DFT results

We ran r2SCAN+rVV10 on 2,2,6,6-tetramethyl-3,5-heptanedione (enol) adsorbed on Ru(0001), with a full layer of H in fcc hollows (coverage 0.63 per nm², intact) and found that its net Bader charge on the adsorbate is -0.03 e and its work function change on adsorption is -0.50 eV.
We ran r2SCAN+rVV10 on N2 adsorbed on hydroxylated hexagonal La2O3(0001), with 10.0 OH per nm² (coverage 0.83 per nm², intact) (remark: not checked against measurements; one of several forms of this termination; the surface is metastable, as it has a lower form) and found that its adsorption energy (negative if bound) is -0.22 eV.